diffusion of Cl along the Cu(111)–α-quartz SiO2(0001) coincidence boundary, SiO2 being O-terminated, domain-matched at 4:1 surface unit cells, 0° twist, SiO2 carrying strains of 2.8% and 2.8% / RPBE (remark: the same calculation in r2SCAN missed its lab check; an idealized interface) / energy of the substitutional Cl above the most stable state of Cl there 0.20 eV / energy of the pair of substitutional Cl and a vacancy on Cu sites above the most stable state of Cl there 0.00 eV / energy of the Cl interstitial or interstitialcy above the most stable state of Cl there 0.44 eV
grain boundary diffusion of Cl in bcc W along the Σ3(112)[1-10] symmetric tilt boundary / DFT (PBEsol) (remark: the same calculation in r2SCAN missed its lab check) / energy of the substitutional Cl above the most stable state of Cl there 0.00 eV / energy of the pair of substitutional Cl and a vacancy on W sites above the most stable state of Cl there 1.67 eV